Simulation summary

crystal & space group & case & method & remark & result & measured \\
\hline
iridarsenite (IrAs2) & P21/c & (001) surface, 8.5 Å film & GGA-PBEsol & - & mean distance to the nearest neighbour 2.384 Å; distance between the film's outermost nuclei 6.579 Å; shortest distance between two atoms 2.349 Å & - \\
gallium arsenide & - & (110) surface plane, 8.0 Å slab & GGA-PBEsol & - & calculated smallest direct gap 1.257 eV & bulk GaAs (F-43m): band gap 1.43 eV (bulk) \\
Cu2FeGeS4 & I-42m & neutral Cu vacancy, 32-atom cell & GGA-PBE & not the ground state & density of states within about 0.4 eV of the Fermi level 0.346 states/eV per atom; spin polarisation near the Fermi level -30.17 %; net spin moment of the cell 15.97 μB; largest spin moment on one atom 3.040 μB & - \\
CdCl2 & C2/m & In substituting for Cd, 1 in 12 & HSE06@PBE & - & calculated widest gap near the Fermi level 2.861 eV; calculated gap between filled and empty levels 0.873 eV; net spin moment of the cell 1 μB; largest spin moment on one atom 0.253 μB & undoped CdCl2 (phase not stated): band gap 6.7 eV (35 K, approximate, onset of interband transition above exciton peak, reflectance) \\
TaWSi4 & Cmmm, #65 & (100) surface plane, 9.1 Å slab & GGA-PBEsol & - & density of states within about 0.2 eV of the Fermi level 0.521 states/eV per atom & - \\
lead selenide & Cmcm, #63 & - & HSE06@PBE & - & calculated widest gap near the Fermi level 1.163 eV; calculated gap between filled and empty levels 1.163 eV & PbSe (cubic, Fm-3m): band gap 0.27 eV (300 K) \\
Y2Sc2AlInN6 & Cm, #8 & - & vdW-DF-C09 & - & hole mass (harmonic mean over directions) 0.477 m_e & - \\
ZrNi & - & (001) thin film, thickness ~8 Å, Pt replacing the outermost Ni atoms & r²SCAN & - & density of states within about 0.2 eV of the Fermi level 0.824 states/eV per atom & - \\